Formula & Functional & V-H distance (new bond in the first product) [Å] & V-H Mayer bond order (new bond in the first product) & Hirshfeld charge on the V in the first product [e] \\
\hline
gas-phase ligand-exchange reaction VCl4 + BH3 → VHCl3 + BH2Cl & ωB97X-D3(BJ) & 1.58 & 0.96 & 0.35 \\